Simulation summary

1. α-cristobalite SiO2(101) with a single-silanol density of 4.9 nm⁻², band of the rock of CH2 bonded to C and O (mixed with the O-C stretch of CH2 bonded to C and O; the 2nd highest in wavenumber of 3 such; one mode per cell) at the reacting site after the step O-HfCl3* + glycol → O-HfCl2(OCH2CH2OH)* + HCl (earlier: HfCl4 binds at O-H and loses Cl as HCl), 1.6 nm² per periodic cell: rev-vdW-DF2 (remark: such values missed their lab check in r2SCAN+rVV10; the product may have lower forms) harmonic wavenumber 850 cm-1
2. H–Si(100)(2×1) with one Si–H bond per dimer atom, band of the rock of CH3 bonded to Si (mixed with the antisymmetric Si-C stretch of CH3 bonded to Si; the 3rd highest in wavenumber of 3 such; 2 modes per cell) at the reacting site after the step Si-H* + SiMe3Cl → Si-SiMe3* + HCl, 1.2 nm² per periodic cell: GGA-PBEsol (remark: the product may have lower forms) harmonic wavenumber (intensity-weighted mean) 664 cm-1
3. Ru(0001), with a quarter layer of O in hcp hollows (2×2), band of the rock of CH3 bonded to Si (mixed with the antisymmetric Si-C stretch of CH3 bonded to Si; the 3rd highest in wavenumber of 3 such; 3 modes per cell) at the reacting site after the step SiMe3(NMe2) → SiMe3* + NMe2*, 1.0 nm² cell: rev-vdW-DF2 (remark: such values missed their lab check in r2SCAN+rVV10; the product may have lower forms) harmonic wavenumber (intensity-weighted mean) 667 cm-1
4. ferroelectric orthorhombic HfO2, titanium-hydrogen pair (Ti_Hf–H_i), charge +1, C1 symmetry, local vibrational mode: the 2nd highest of 3, a bend or wag of H across its bond to O: r²SCAN harmonic wavenumber 986 cm-1, harmonic wavenumber (¹⁸O in place of ¹⁶O at an O 0.98 Å from the defect's H) 984 cm-1
5. β-Ga2O3 [C2/m, #12], beryllium-iron pair (BeGa–FeGa), charge 0, at a 6-fold site of Ga and a 4-fold site of Ga, C1 symmetry, local vibrational mode: the 2nd highest of 2: PBEsol at r²SCAN's lattice (remark: its lab check passed, but had no case like this; may lie within the host's longitudinal optical band) harmonic wavenumber 817 cm-1
6. wurtzite GaN [P63mc], Si on Ga's site next to interstitial F, charge 0, Cs symmetry, local vibrational mode: the highest of 10 found about its light atoms: r²SCAN (remark: further local modes may be missing) harmonic wavenumber 844 cm-1, harmonic wavenumber (¹⁵N in place of ¹⁴N at an N 1.84 Å from the defect's Si) 821 cm-1
7. hydroxylated α-Al2O3(0001) with a bridging OH density of 15.3 nm⁻², band of the Al-O stretch of OH bonded to two Al and Mo (mixed with the Al-O stretch of O bonded to two Al and Mo; one mode per cell) at the reacting site after the step O-H* + O-MoF5* → (O)2MoF4* + HF (earlier: MoF6 binds at O-H and loses F as HF), 1.4 nm² per periodic cell: GGA-PBEsol (remark: such values missed their lab check in r2SCAN+rVV10; the product may have lower forms; less sure, as it couples to atoms that were held) harmonic wavenumber 632 cm-1
8. bare Ir(111) surface, band of the symmetric Ru-O stretch of O bonded to Ir and Ru (one mode per cell) at the reacting site after the step RuO4 → RuO3* + O*, 1.0 nm² per periodic cell: GGA-PBEsol (remark: such values missed their lab check in r2SCAN+rVV10; the product may have lower forms) harmonic wavenumber 691 cm-1